| Formula | Case | Method | Remark | Nuclear quadrupole coupling constant C_Q of ⁶⁷Zn [MHz] | Asymmetry ηQ of the quadrupole coupling tensor |
|---|---|---|---|---|---|
| non-crystalline InGaZnO4 | Zn atom (with a share of the trapped electrons; neighbours O at 1.97, 1.98 and 2.09 Å; nearest metal In at 2.58 Å; 1.84 Å from the defect) at an O vacancy (charge 0; the missing O was bonded to 2 In and 2 Zn; nearest metals In at 1.7 Å, Zn at 1.8 Å, In at 2.4 Å, Ga at 3.0 Å and Zn at 3.5 Å) | DFT (r2SCAN) | such values missed their lab check; a learned potential made the glass; includes a lasting rearrangement of the glass | 13.3 | 0.71 |